First-principles data

crystal; symmetry; system; observed; theory; remark; result
La2ZnN2; I4/mmm; -; -; r2SCAN+SOC; -; density of electronic states g(E) within roughly 0.4 eV on either side of the Fermi level 0.326 states/eV per atom
ZnHg7Se4Te4; P3m1; -; -; PET-OMAD-S+D3(BJ) (machine-learned potential); -; formation enthalpy -0.11 eV per atom
Sr-Mg-Ni compound SrMg11Ni; P-1, no. 2; neutral N interstitial, pure-element reservoirs, 26-atom supercell; -; hybrid DFT (HSE06); doubtful: it includes the strain energy of another functional's geometry; formation energy E_f -0.88 eV
La-Rh-Sn compound LaRhSn; P-62m, no. 189; (10-10) face, 6.4 Å thick film; -; r2SCAN+SOC; -; density of electronic states g(E) within roughly 0.2 eV on either side of the Fermi level 0.612 states/eV per atom
ordered Cd0.2Zn0.8Te; Cm, no. 8; -; -; DFT (r2SCAN); -; calculated minimum vertical band gap 1.587 eV
pyrite-type platinum pernitride; -; Zr at the Pt position, 1-in-8 replacement; -; hybrid DFT (HSE06); -; "calculated widest gap in the density of states around EF 1.582 eV; calculated highest occupied to lowest unoccupied eigenvalue gap 1.582 eV"
thallium tantalum sulfide Tl3TaS4; I-43m, no. 217; Mo at the Ta position, 1-in-4 replacement; undoped Tl3TaS4 (I-43m): optical gap = 2.6 eV (optical transmittance edge); DD-r2SCANH; -; "calculated widest gap in the density of states around EF 1.985 eV; calculated highest occupied to lowest unoccupied eigenvalue gap 0.609 eV; total magnetization of the cell 1 μB; highest spin moment of any atom 0.805 μB"
K3NbSe2Te2; Fmm2; -; -; WC; -; harmonic mean of the directional hole effective masses 0.783 m₀
2H-SiC; P63mc; Au substituting for Si, 6.25% Au; -; DFT (PBEsol); doubtful: the moment doesn't fit the electron count, so bands are partly filled on this k-mesh; "total magnetization of the cell 2.695 μB; highest spin moment of any atom 0.388 μB"
Sr-Mg-Ag-Sn compound SrMgAgSn2; I-4m2, no. 119; (100) face, 6.9 Å thick film; -; DFT (r2SCAN); -; E_vac − EF 3.71 eV
Te2AsPS; C2/m; -; -; DFT-LDA; -; electron effective mass m* 0.09 m₀
HfTi5C2N4; Pmm2, no. 25; Mn at the Ti position (site 5 of 5), 1-in-20 replacement; -; MACE-MPA-0 (machine-learned potential); -; energy of substitution 3.27 eV
BaAg3Sb2; C2/m; (110) surface, 13.2 Å film; -; mBEEF; doubtful: it includes the strain energy of another functional's geometry; E_surf 0.50 J/m2
strontium magnesium nitride Sr6Mg2N; Fm-3m, no. 225; -; -; DFT (PBEsol); -; density of electronic states g(E) within roughly 0.4 eV on either side of the Fermi level 0.967 states/eV per atom
Ti2Co4GaAl; P4/mmm; Pb substituting for Al, 1 in 4; -; DFT (PBEsol); -; "density of electronic states g(E) within roughly 0.4 eV on either side of the Fermi level 0.565 states/eV per atom; spin polarization near the Fermi level 35.76 %; total magnetization of the cell 8.909 μB; highest spin moment of any atom 0.747 μB"
Al4SbTe3; I4/mmm, no. 139; -; -; DFT (PBEsol); -; V/N 23.9 Å^3/atom
Pd12CuSn6; R-3; -; -; hybrid DFT (HSE06); -; density of electronic states g(E) within roughly 0.4 eV on either side of the Fermi level 0.297 states/eV per atom
Ti6PdSb; Pm-3; -; -; PBEsol+DMFT; -; "long-time d-shell moment in the paramagnet (maximum over sites) 0.182 μB; largest instantaneous d-shell magnetic moment 1.678 μB"
gallium aluminum nitride GaAl2N3; Cc, no. 9; -; -; evGW@r2SCAN; -; median photon energy hν for optical transitions 10.62 eV
strontium copper manganese telluride SrCuMnTe3; P21/m, no. 11; (010) face, 8.3 Å thick film; -; DFT (r2SCAN); -; E_vac − EF 4.56 eV
Ca-Ag compound Ca5Ag; P4/mmm, no. 123; -; -; DFT (PBEsol); -; lowest optical-branch frequency at the BZ center (negative for an imaginary mode) 54.25 cm⁻¹
(101) silver tetrabromomercurate surface; I-42m, no. 121; 5.4 Å thick film; -; DFT (r2SCAN); -; ionization potential (IP) 6.70 eV
Sn3Ge7Si2; C2, no. 5; neutral Ge on the Si site, pure-element reservoirs, 36-atom supercell; -; hybrid DFT (HSE06); doubtful: it includes the strain energy of another functional's geometry; formation energy E_f -0.11 eV
strontium hafnium telluride Sr2HfTe4; Pbam, no. 55; (010) face, 19.7 Å thick film; -; N12-SX; -; electron affinity (EA) 3.22 eV